First-principles data

Crystal; Space group; Method; Result
CoFr₃F₆; P1̄; r²SCAN+U; "electron density of states mass 20 m_e; effective density of conduction states at 300 K 2.3e+21 per cm³; distance to the next conduction band of its spin 0.16 eV; hole density of states mass 23 m_e; effective density of valence states at 300 K 2.7e+21 per cm³; distance to the next valence band of its spin 0.00 eV"
In₂Mg₂NaCl₇; C2/m; r²SCAN+rVV10; "electron density of states mass 1.8 m_e; effective density of conduction states at 300 K 6e+19 per cm³; distance to the next conduction band 0.05 eV; hole mass 1.6 m_e; hole density of states mass 3.5 m_e; effective density of valence states at 300 K 1.7e+20 per cm³"
Mo3Te4Se2; P3m1; r²SCAN+rVV10; "electron density of states mass 1.5 m_e; effective density of conduction states at 300 K 4.4e+19 per cm³; distance to the next conduction band 0.89 eV; hole mass 1.3 m_e; hole density of states mass 2.1 m_e; effective density of valence states at 300 K 7.4e+19 per cm³"
Zn₂SrBaO₂Te₂; P3m1; DFT (r2SCAN); "electron density of states mass 0.23 m_e; effective density of conduction states at 300 K 2.7e+18 per cm³; distance to the next conduction band 0.22 eV; hole mass 0.75 m_e; hole density of states mass 1.6 m_e; effective density of valence states at 300 K 5e+19 per cm³"
AuK₃Se₁₃; P2/c; r²SCAN+rVV10; "electron density of states mass 1.1 m_e; effective density of conduction states at 300 K 2.9e+19 per cm³; distance to the next conduction band 0.26 eV; hole mass 2.2 m_e; hole density of states mass 2.4 m_e; effective density of valence states at 300 K 9.5e+19 per cm³"
Rb2BiHBr6; Cm; r²SCAN+rVV10; "electron density of states mass 2.4 m_e; effective density of conduction states at 300 K 9.1e+19 per cm³; distance to the next conduction band 0.37 eV; hole mass 1.7 m_e; hole density of states mass 2.7 m_e; effective density of valence states at 300 K 1.1e+20 per cm³"
HgNa₂SiS₄; I4̄; r²SCAN+rVV10; "electron density of states mass 0.36 m_e; effective density of conduction states at 300 K 5.4e+18 per cm³; distance to the next conduction band 1.47 eV; hole mass 1.7 m_e; hole density of states mass 2.8 m_e; effective density of valence states at 300 K 1.2e+20 per cm³"
PbNaF₃; R3c; DFT (r2SCAN); "electron density of states mass 1.6 m_e; effective density of conduction states at 300 K 5.1e+19 per cm³; distance to the next conduction band 0.70 eV; hole mass 5.0 m_e; hole density of states mass 11 m_e; effective density of valence states at 300 K 9.3e+20 per cm³"
CuRa₂O₂Br; R3̄m; r²SCAN+rVV10; "electron density of states mass 0.51 m_e; effective density of conduction states at 300 K 9.3e+18 per cm³; distance to the next conduction band 1.35 eV; hole mass 10 m_e; hole density of states mass 18 m_e; effective density of valence states at 300 K 1.9e+21 per cm³"
Ag₂TlCsI₄; I222; r²SCAN+rVV10; "electron density of states mass 2.9 m_e; effective density of conduction states at 300 K 1.3e+20 per cm³; distance to the next conduction band 1.17 eV; hole mass 0.82 m_e; hole density of states mass 0.90 m_e; effective density of valence states at 300 K 2.2e+19 per cm³"
SrHTe; R3m; r²SCAN+rVV10; "electron density of states mass 1.6 m_e; effective density of conduction states at 300 K 5.1e+19 per cm³; distance to the next conduction band 0.98 eV; hole mass 0.74 m_e; hole density of states mass 1.3 m_e; effective density of valence states at 300 K 3.8e+19 per cm³"
C₁₄H₁₂Cl₃N₅Os; C2/c; r²SCAN+rVV10; "electron density of states mass 11 m_e; effective density of conduction states at 300 K 9.1e+20 per cm³; distance to the next conduction band 0.00 eV; hole mass 8.9 m_e; hole density of states mass 5.6 m_e; effective density of valence states at 300 K 3.3e+20 per cm³"
LaBTeO5; Pbca; DFT (r2SCAN); "electron density of states mass 3.2 m_e; effective density of conduction states at 300 K 1.4e+20 per cm³; distance to the next conduction band 0.00 eV; hole mass 5.9 m_e; hole density of states mass 5.7 m_e; effective density of valence states at 300 K 3.4e+20 per cm³"
C₆H₁₈Cl₂N₆Pt; P2₁/c; r²SCAN+rVV10; "electron density of states mass 14 m_e; effective density of conduction states at 300 K 1.3e+21 per cm³; distance to the next conduction band 0.00 eV; hole mass 12 m_e; hole density of states mass 12 m_e; effective density of valence states at 300 K 1e+21 per cm³"
NiFr₂Cl₄; I4/mmm; r²SCAN+U+rVV10; "electron density of states mass 5.1 m_e; effective density of conduction states at 300 K 2.9e+20 per cm³; distance to the next conduction band of its spin 0.28 eV; hole mass 3.8 m_e; hole density of states mass 10 m_e; effective density of valence states at 300 K 8.1e+20 per cm³"
CeRbGeS₄; P2₁/m; r²SCAN+rVV10; "electron density of states mass 28 m_e; effective density of conduction states at 300 K 3.7e+21 per cm³; distance to the next conduction band of its spin 0.01 eV; hole density of states mass 23 m_e; effective density of valence states at 300 K 2.8e+21 per cm³; distance to the next valence band of its spin 0.02 eV"